| compound | case | method | remark | reaction enthalpy at 298 K [eV] |
|---|---|---|---|---|
| rhodium film growth reaction RhF₆(g) + 3 HCHO(g) → Rh(s) + 3 CO(g) + 6 HF(g) | - | ωB97M(2) with measured sublimation enthalpies | the same calculation in ωB97M-V missed its lab check | -9.75 |
| the reaction Ru(chd)(CO)3(g) + 3 [AlH(CH3)2]2(g) → RuAl6(s) + chd(g) + 3 CO(g) + 6 CH3(g) + 6 CH4(g) | chd: 1,3-cyclohexadiene | ωB97M-V with measured sublimation enthalpies and rev-vdW-DF2's formation energy of the solid | this method missed its lab check | 8.31 |
| the reaction Ru(acac)2(CO)2(g) + 1/2 Si2H6(g) → RuSi(s) + 2 CH3CHO(g) + 2 C2H4(g) + 4 CO(g) + 1/2 H2(g) | acac: acetylacetonate | ωB97M(2) with measured sublimation enthalpies and rev-vdW-DF2's formation energy of the solid | the same calculation in ωB97M-V missed its lab check | 3.30 |
| reaction RuH2(PF3)4(g) + 1/8 chd(g) → Ru(s) + 4 PF3(g) + 3/4 CH4(g) | chd: 1,3-cyclohexadiene | CCSD(T) with measured sublimation enthalpies | - | 1.58 |